First-principles data

ZrNi<sub>2</sub>Ir in P4/mmm, tetragonal; r²SCAN; states at Fermi level with spin-orbit coupling: 0.70 per eV per atom; cohesive energy with spin-orbit coupling: 5.83 eV/atom
Fe6Ni5Ir in Cmmm; r²SCAN; volume: 12 Å³/atom